DFT results

r2SCAN+U+rVV10 predicts that MnNpCl5 (C2/c) has an electron mass (at 3° from [101]) of 36 m_e.